Computed values

ordered Sn0.5Ge0.5O2 (P2_1/c), +1% isotropic strain within the (001) plane by DFT-PBE → hole mass (harmonic mean over directions) 1.563 m_e, energy relative to the unstrained cell 1.747 meV/atom, mean in-plane stress, positive in tension 2.783 GPa
zirconium titanium nickel silicide ZrTi2NiSi4 (Pm), +4.5% [100]/[010] shear strain by DFT (LDA) → density of states within about 0.2 eV of the Fermi level 0.591 states/eV per atom